Computed values

Crystal, Case, Theory, Remark, Result
Ag at the bcc Mo Σ13 (431)[-111] symmetric tilt boundary, "solute swapped for a Mo atom 1.7 Å from the plane of the boundary, one per 1.01 nm² of boundary area", r²SCAN, this method missed its lab check, segregation energy from a substitutional site in bulk Mo (negative if bound) -0.40 eV
Mg-segregated Mo(001)/TiN(001) coincidence interface, "one solute atom per 0.79 nm², with TiN strained -0.7% and -0.7% to fit a 8:9 surface-cell match at 45° rotation", PBEsol, "not checked against measurements; an idealized interface, with no sites tried inside the TiN", segregation energy from a substitutional site in bulk Mo (negative if bound) (most stable site) -0.81 eV
Nb segregant at the Ta-terminated Mo(110)/WC-type TaN(0001) coincidence interface, "on the most open Mo position, 1 solute per 1.05 nm², 15:14 surface-cell ratio, 0.4° in-plane rotation, TaN under 1.4% and -0.7% strain", r²SCAN, "not checked against measurements; an idealized interface, with no sites tried inside the TaN", segregation energy from a substitutional site in bulk Mo (negative if bound) 0.12 eV